Calculated properties

VASP (HSE06 on PBE+U geometries) gives C in 400 nm of Ga18In18N36, doped to 3e16 cm⁻³ a level above the valence edge of 0.8991 eV, a log10 of the SRH lifetime of -8.78 s, an open-circuit voltage of 1.13 V and a log10 of the dark current of -11.1 A/cm².
HSE with exchange set by host (25% Si, 33% Ge) predicts that SiGe:B (5% Ge, N_B = 10^19.23 cm⁻³, T_growth = 900 °C) has a log10 of the holes per cm³ of 19.23 and a supersaturation of 0.104 eV.
r2SCAN+rVV10 gives LiZn2AlTe4 (space group No. 62) a formation energy of -0.63 eV per atom.
r2SCAN predicts that La2ZnTiO6 (space group No. 148) has a formation energy of -3.26 eV per atom.
r2SCAN predicts that Fe8Hg2Al3B8 (space group No. 71) (remark: the magnetic order is undecided) has a largest atomic moment of 1.62 μB, a magnetisation of 0.64 T, a size of the spin polarisation at Fermi level of 53 % and a lead of parallel spins over the best other order of 1.6 meV per magnetic atom.
VASP (PBEsol) predicts that 4H-SiC, doped with 10^20.7 cm⁻³ Al, grown at 1700 °C with anion share 1 and 10^−3 bar of hydrogen, annealed at 1250 °C (remark: hydrogen from H2 or its compound with the anion, whichever gives it the lower chemical potential; in holes, at the solubility limit) has a log10 of the doping limit per cm³ of 19.87.
r2SCAN+rVV10 gives ScZr2Po4Te2 (space group No. 10) a volume of 32.2 Å³ per atom.
r2SCAN gives a (110) slab of Mg3Pd2Au2 (space group No. 139) a surface energy of 1.02 J/m².
r2SCAN gives CaZnGa2O5 (space group No. 63) a net magnetic moment of 0.00 μB per atom.
VASP (PBEsol with hybrid band edges) predicts that SnSe (dopant: Na, doping density: 10^19.92/cm³, growth: 700 °C at anion share 1) has a log10 of the holes per cm³ of 19.99, a log10 of the compensating charge per cm³ of 16.33 and a supersaturation of -0.229 eV.
r2SCAN gives CsLiWO4 (space group No. 20) a density of 4.38 g/cm³, an energy above competing phases of -21 meV/atom and a cohesive energy of 5.49 eV/atom.
r2SCAN predicts that SrCu (space group No. 194) has a formation energy of -0.08 eV per atom.